Calculations on Bi on Sn's site in rutile SnO2 [P42/mnm] (in its lowest form at each charge) with HSE06 (remark: not checked against measurements) yield a change in charged-state formation energy at E_F = VBM, q = -1, hydrostatic ΔV/V = -1.5% of 303 meV, a change in charged-state formation energy at E_F = VBM, q = -1, hydrostatic ΔV/V = +1.5% of -292 meV, a strain-induced shift in formation energy under -2% in-plane biaxial strain on (001), q = -1, E_F = E_VBM of 439 meV, a strain-induced shift in formation energy under +2% in-plane biaxial strain on (001), q = -1, E_F = E_VBM of -367 meV, a ΔE_f (q = -1, E_F = E_VBM) at -1% strain under uniaxial stress along [100] of 41 meV and a ΔE_f (q = -1, E_F = E_VBM) at +1% strain under uniaxial stress along [100] of -41 meV.

With RPBE, we obtain for a single Cu adatom on Al(111) with Co in a quarter of its top layer (remark: not checked against measurements; the adatom is partly embedded, or the surface buckles under it; the clean slab's structure differs between functionals; the added element's arrangement is assumed) a hopping barrier along the easiest diffusion direction of 1.376 eV, a surface migration energy by the hopping mechanism, second easiest direction of 1.608 eV and an E_a for exchange with a surface atom of 1.363 eV.

With binary-encounter-Bethe (BEB) theory on G0W0 levels//ωB97X-D3(BJ), we obtain for gaseous SbMe3 (name: trimethylantimony) (remark: not checked against measurements) a σ_ion (total, electron impact, 70 eV) of 15.0 Å², a σ_ion (total, electron impact, 100 eV) of 14.1 Å², a σ_ion (total, electron impact, 200 eV) of 10.7 Å², a σ_ion (total, electron impact, 500 eV) of 6.03 Å² and a σ_ion (total, electron impact, 1000 eV) of 3.59 Å².

Calculations on an ordered monolayer of the amine C10H6F17N (R-NH2 → RNH2*, R = 1H,1H,2H,2H-perfluorodecyl) on bare NiAl(110) (2.47 molecules per nm², 2 per cell) with BEEF-vdW on rev-vdW-DF2 geometries (remark: not checked against measurements) yield a ΔE_rxn per molecule (vs uncoated surface + gas, negative if favourable) of -1.52 eV and a Φ_bare of 4.89 eV.

Calculations on the gas-phase ligand-exchange TS for GeH₃CH₃ + Al(CH₃)₃ → GeH₂(CH₃)₂ + AlH(CH₃)₂ (via the spin-singlet route) with ωB97X-D3(BJ) yield a length of the Ge-H bond being cleaved of 1.82 angstrom, a Mayer bond order of the scissile germanium–hydrogen bond of 0.38, a length of the Al-C bond being cleaved of 2.09 angstrom, a Mayer bond order of the scissile aluminum–carbon bond of 0.67, a bond-forming Ge···C distance of 2.37 angstrom and a Mayer bond order of the incipient Ge···C bond of 0.46.

With r²SCAN, we obtain for B_Ga at the Ga core of the 90° Shockley partial dislocation in cubic GaSb [F4̄3m, #216] (Burgers vector 1/6⟨112⟩, line along ⟨110⟩, glide plane (111), core structure: glide set, with the double-period reconstruction, one defect per 17.3 Å of line) (remark: this method missed its lab check in Si) a defect–dislocation binding energy at E_F = E_V + 0.07 eV, positive for attraction of 0.44 eV and a defect–dislocation binding energy at E_F = E_V + 0.37 eV, positive for attraction of 0.44 eV.

With DD-PBE0 on HSE06 geometries, we obtain for a substitutional nitrogen impurity at the oxygen site adjacent to a substitutional nitrogen impurity at the oxygen site in ordered Hf₀.₅Zr₀.₅O₂ [Pc, #7] (polar orthorhombic phase, Hf and Zr in alternate (001) planes, charge -1, spin 1/2, on the O site with 2 Hf and 1 Zr at a mean 2.11 Å and the O site with 2 Hf and 2 Zr at a mean 2.19 Å, about C1 symmetry, nucleus: N with 2 Zr at 2.09 to 2.20 Å and 2 Hf at 2.11 to 2.18 Å, part of the defect, 2.84 Å from the atom with the most spin) (remark: this charge is never the stable one) an isotropic part of the nitrogen-14 hyperfine tensor of 6.08 MHz, a dipolar hyperfine coupling T of ¹⁴N (A∥ = A_iso + 2T) of 3.59 MHz, an e²Qq/h (¹⁴N) of -1.01 MHz and a N↑ − N↓ in the atom's Voronoi cell of 0.067 electrons.

Calculations on interstitial In atom in the vicinity of the a-Al₂O₃/a-InGa₃Zn₂O₈ interface (5.7 Å into the amorphous InGa3Zn2O8 from interface 2, bonded to 6 O at charge +3, bonded to 1 In + 3 O at charge +1) with HISS (remark: one site in one model; one charge is only metastable; the glass itself may hold the carrier; not converged with the cell's size; the same calculation in HSE06 missed its lab check) yield a +3/+2 CTL referenced to the VBM of amorphous InGa₃Zn₂O₈ of 4.46 eV.